Y2CuAgSe4 (space group Pm) was studied in vdW-DF3-opt2, where its average volume per atom equals 24.1 A^3/atom.